GaAlBP3 (Cm), on the lattice of GaAlBAs3 | DFT (PBEsol) | polycrystalline shear wave velocity: 4.435 km s⁻¹ | elastic-constant Debye temperature TD: 539.0 K
KCdCoF6 (Imma) | PBE+U | net magnetization: 0.00 μB/atom